Calculated properties

Crystal, Case, Method, Remark, Result
clean TiN(100) surface, "N atom (bonded to 2 C and Zr, and to Ti of the surface; one of 3 alike) of intact adsorbed Zr(NMe2)4, adsorbed at an areal density of 0.86/nm²", r2SCAN ΔSCF on r2SCAN+rVV10 geometries, "its lab check passed, but had no case like this", initial-state part of the N 1s shift (relative to the substrate's own line) 0.70 eV
β-Si3N4 (0001) facet functionalized with NH2 at 6.0/nm² and NH at 6.0/nm², "N atom (in F4H3MoN2; bonded to H, N and Mo) of the adsorbed product of the step N-MoF5* + N2H4 → N-MoF4(NHNH2)* + HF (earlier: MoF6 binds at N-H and loses F as HF), adsorbed at an areal density of 0.67/nm²", r2SCAN ΔSCF on r2SCAN+rVV10 geometries, not checked against measurements; the product may have lower forms, initial-state part of the N 1s shift (relative to N bonded to 2 H and N in gaseous N2H4) 0.11 eV